Computed values

[HSE06] hexagonal La2O3 (P-3m1), Hf on La's site next to Y on La's site, charge 0, spin 1/2, about C1 symmetry, nucleus: La with 7 O at 2.34 to 2.67 Å, 6.59 Å from the atom with the most spin (remark: the isotropic part lacks core polarization): smallest-magnitude principal value of the ¹³⁹La hyperfine tensor = 18.2 MHz, lanthanum-139 principal hyperfine constant A2 (second largest in magnitude) = 19.3 MHz, ¹³⁹La A-tensor principal component (largest in magnitude) = 19.8 MHz
[r²SCAN] Cu (Fm-3m), Al-W pair (Al on Cu's site and W on Cu's site), 108-site supercell, 2.66 Å apart, on lattice sites 2.53 Å apart, sharing 4 host neighbours (remark: this method missed its lab check on indium's pairs in Cu and Ag; may not be converged with the k-mesh): E_bind (> 0 attractive, < 0 repulsive) = 0.043 eV
[HSE06] monoclinic zirconia (P21/c, No. 14), nitrogen-titanium pair (N_O–Ti_Zr), in its lowest form at each charge (remark: not checked against measurements): Ω_rel for q = +3 with EF at the valence-band maximum = 0.3 Å³, relaxation volume of the defect with charge +3, electron chemical potential at the CBM = -1.4 Å³, change in formation energy per unit tensile biaxial strain in the (001) plane for charge state +3 with the Fermi level at the valence band maximum = 89 meV/%, strain sensitivity of the charged-state formation energy at the VBM, q = +3, uniaxial tensile stress along [100], signed per unit tensile strain = 46 meV/%
[rev-vdW-DF2] a single B adatom on bare cubic TaN(100), distorted (remark: a lower site may have been missed; the adatom is metastable, as it's lower once it enters or rearranges the surface; a soft, vacancy-free slab, unlike the real crystal): shortest distance to an N atom at the most stable adsorption site = 1.38 Å, height above the topmost atom of the clean surface at the most stable adsorption site = 0.92 Å, atoms-in-molecules (AIM) charge at the lowest-energy site = 0.22 e, magnitude of the Hirshfeld atomic spin population N↑ − N↓ of the adatom at the minimum-energy site = 0.00 μB
[GGA-PBEsol] pristine Ru(0001), band of the rock of CH3 bonded to C (mixed with the skeletal bend at N bonded to two C and Ru; the 5th highest in wavenumber of 5 such; one mode per cell) at the reacting site after the step SiH3(NiPr2) → SiH3* + NiPr2*, 1.0 nm² cell (remark: such values missed their lab check in r2SCAN+rVV10; the product may have lower forms): harmonic frequency ω = 430 1/cm
[HSE06 on r2SCAN+rVV10 geometries] polar Pca2₁ ZrO2 containing Ba on 6.25% of cation sites together with compensating O-site vacancies on 3.12% of O sites, (001) film at -2% biaxial strain, one quasi-random Zr30Ba2O62 cell, lowest unconstrained path found for polarization reversal in 32 formula units (remark: not checked against measurements; the path passes a structure below both polar states): polarization switching barrier = 12.8 meV per formula unit
[r²SCAN] amorphous oxide with a metal composition of In:Ga:Zn = 1:3:2, O atom (neighbours Ga at 1.85 Å (which has 4 O), Ga at 1.89 Å (4 O), Ga at 1.98 Å (5 O), In at 2.49 Å (6 O); 2.43 Å from the defect) at an O vacancy (charge +2; the missing O was bonded to 1 In, 2 Ga and 1 Zn; nearest metals In at 2.0 Å, Ga at 2.3 Å, Zn at 2.4 Å, Ga at 2.4 Å and In at 2.7 Å) (remark: not checked against measurements; a learned potential made the glass; includes a lasting rearrangement of the glass; without the cell's charged background, about 0.2 eV higher per unit of positive charge; with the core hole its sign may differ): O 1s BE shift (initial state only) vs. mean O BE of the defect-free film = 0.78 eV, initial-state chemical shift of the O 1s XPS binding energy from the same atom's defect-free value = 0.74 eV
[HISS] diamond-cubic Ge (Fd-3m), N on Ge's site next to Sn on Ge's site, net spin 1 μB at charge 0 and 0 μB at charge -1: mass-weighted lattice relaxation ΔQ between the 0 and -1 charge states = 6.87 amu^½ Å, maximum atomic displacement between charge states 0 and -1 = 0.91 Å
[ωB97X-D3(BJ)] TS of the protolysis Sn(CH3)3I(g) + HI(g) → Sn(CH3)2I2(g) + CH4(g), singlet path: imaginary frequency magnitude = 1156 1/cm, Σq_Hirshfeld (atoms of reactant 1) = 0.19 e
[HSE06] monoclinic gallium oxide, iron-magnesium pair (Fe_Ga–Mg_Ga), charge +1, spin 3/2, on the Ga site with 6 O at a mean 2.00 Å and the Ga site with 6 O at a mean 2.00 Å, about C1 symmetry (remark: the ground state is unsure): total iron spin population = 2.86 electrons, total gallium spin population = 0.03 electrons, total magnesium spin population = 0.00 electrons, total oxygen spin population = 0.11 electrons
[r²SCAN] amorphous GaZnO_x (Ga/Zn = 2/1), Ga atom (bonded to 5 O; 3.48 Å from the defect) at interstitial H (charge -1; as H on metal; nearest metals Zn at 1.6 Å, Zn at 1.7 Å, Zn at 2.8 Å, Ga at 3.0 Å and Zn at 3.1 Å) (remark: not checked against measurements; a learned potential made the glass; usually not the lowest form at this charge; without the cell's charged background, about 0.2 eV higher per unit of positive charge; with the core hole its sign may differ): Ga 1s BE shift (initial state only) vs. mean Ga BE of the defect-free film = -0.33 eV, initial-state chemical shift of the Ga 1s XPS binding energy from the same atom's defect-free value = -0.13 eV
[r2SCAN molecular dynamics] (110) surface of molybdenum, initially bare, with 4.8 fluorine atoms added per square nanometer, recoil ejection of MoF from the surface, kick along the outward normal to the group MoF as a whole with ligands that it shared with its neighbours, which has 10 Mo-Mo, 1 Mo-F and 2 F-Mo bonds to the surface and whose Mo lies 1.37 Å below the highest atom, 0.84 nm² cell at 0 K, one trajectory after a recoil of 9.81 eV: potential energy change at 14.33 fs = 1.60 eV, potential energy change at 29.41 fs = 3.24 eV, potential energy change at 46.13 fs = 4.30 eV, potential energy change at 63.99 fs = 5.13 eV, potential energy change at 86.7 fs = 6.27 eV, potential energy change at 112.85 fs = 6.97 eV